PBEsol gives Sn2ZrTiO6 (space group P4/mmm) (on the lattice of Pb2ZrTiO6) an average nearest-neighbor distance of 2.146 angstrom and a ⟨d⟩ from the Sn site to its 12 NNs of 2.850 angstrom.
PBE predicts that an isolated sheet of BiAsSe2Te has an average nearest-neighbor distance of 2.825 angstrom, a thickness excluding van der Waals radii of 7.066 angstrom, a lattice parameter a of 4.078 angstrom and a ⟨d⟩ from the As site to its 6 NNs of 2.848 angstrom.
rev-vdW-DF2 predicts that h-boron nitride (uniaxially strained by +1.5% along [1-100], zero transverse strain) has an average nearest-neighbor distance of 1.457 angstrom, a shortest N nearest-neighbour distance of 1.457 angstrom and a maximum distance from N to its first-shell neighbors of 1.467 angstrom.
PBEsol predicts that HgAs2O6 (space group P-31m) (+2.25% biaxial strain in the (0001) plane, other dimensions held) has an average nearest-neighbor distance of 1.936 angstrom, a shortest As nearest-neighbour distance of 1.876 angstrom and a maximum distance from As to its first-shell neighbors of 1.876 angstrom.
PBEsol gives a sheet of BiTeCl (+1.6% uniaxial strain along a shortest lattice vector) an average nearest-neighbor distance of 2.944 angstrom, a thickness excluding van der Waals radii of 3.343 angstrom, a shortest Te nearest-neighbour distance of 3.008 angstrom, a maximum distance from Te to its first-shell neighbors of 3.018 angstrom and a lateral strain ε_lat (in-plane) of -0.421 %.
PBE predicts that copper divanadate (Cu2V2O7) (space group C2/m, #12) (sheared by +3.38% between the [100] and [010] axes) has an average nearest-neighbor distance of 1.748 angstrom, a shortest V nearest-neighbour distance of 1.683 angstrom and a maximum distance from V to its first-shell neighbors of 1.786 angstrom.
PBE gives lead zirconate titanate 50/50 (Pb2ZrTiO6) (space group Amm2, #38) (uniaxially strained by +2% along [010], zero transverse strain) an average nearest-neighbor distance of 2.043 angstrom, a shortest Pb nearest-neighbour distance of 2.447 angstrom and a maximum distance from Pb to its first-shell neighbors of 3.076 angstrom.
r²SCAN predicts that an isolated sheet of gallium monoselenide (GaSe) (under an in-plane biaxial strain of +2.25%) has an average nearest-neighbor distance of 2.466 angstrom, a thickness excluding van der Waals radii of 4.681 angstrom, a shortest Ga nearest-neighbour distance of 2.443 angstrom and a maximum distance from Ga to its first-shell neighbors of 2.490 angstrom.
PBEsol predicts that W2Mo (space group P-3m1) (+3% biaxial strain in the (0001) plane, other dimensions held) has an average nearest-neighbor distance of 2.726 angstrom, a shortest W nearest-neighbour distance of 2.726 angstrom and a maximum distance from W to its first-shell neighbors of 2.803 angstrom.
PBEsol gives Mo4MnFeB4 (space group P4/m, #83) ((001)-plane biaxial strain: +3%, cell clamped out of plane) an average nearest-neighbor distance of 2.167 angstrom, a shortest Fe nearest-neighbour distance of 2.385 angstrom and a maximum distance from Fe to its first-shell neighbors of 2.385 angstrom.
PBEsol gives Li2CoMn3O8 (space group R3m, #160) ((0001)-plane biaxial strain: +1%, cell clamped out of plane) an average nearest-neighbor distance of 1.895 angstrom, a shortest Co nearest-neighbour distance of 1.888 angstrom and a maximum distance from Co to its first-shell neighbors of 1.962 angstrom.
PBEsol gives Zn2Ge (space group Fd-3m, #227) (at the lattice parameters of Au2Ge) an average nearest-neighbor distance of 2.881 angstrom and a ⟨d⟩ from the Zn site to its 6 NNs of 2.724 angstrom.
PBE gives ordered Hf0.25Ti0.75O2 (space group C2/m, #12) (uniaxially strained by +1.5% along [001], zero transverse strain) an average nearest-neighbor distance of 1.978 angstrom, a shortest Ti nearest-neighbour distance of 1.955 angstrom and a maximum distance from Ti to its first-shell neighbors of 2.066 angstrom.
PBE+D3(BJ) predicts that PtSTe (space group P-6m2, #187) (at the lattice parameters of TaSTe) has an average nearest-neighbor distance of 2.597 angstrom and a ⟨d⟩ from the Pt site to its 6 NNs of 2.597 angstrom.
PBEsol predicts that Hf2NbMoN4 (space group P-6m2, #187) ((0001)-plane biaxial strain: +1%, cell clamped out of plane) has an average nearest-neighbor distance of 2.209 angstrom, a shortest Nb nearest-neighbour distance of 2.204 angstrom and a maximum distance from Nb to its first-shell neighbors of 2.204 angstrom.
PBEsol predicts that Sr4RuIrO8 (space group C2/m) (-3% biaxial strain in the (010) plane, other dimensions held) has an average nearest-neighbor distance of 2.050 angstrom, a shortest Ru nearest-neighbour distance of 1.867 angstrom and a maximum distance from Ru to its first-shell neighbors of 2.017 angstrom.